First-principles data

Task: estimate the r²SCAN result for the (10-11) surface of EuCuAs [P63/mmc] (ending in half a plane of Eu over Cu).
Answer: local magnetic moment of the topmost Eu atoms 6.91 μB

Task: estimate the r2SCAN+U result for the (10-11) surface plane of Sr3ScCrO6 [R-3c] (terminated by a half layer of Cr, with O beneath).
Answer: local magnetic moment of the topmost Cr atoms 2.04 μB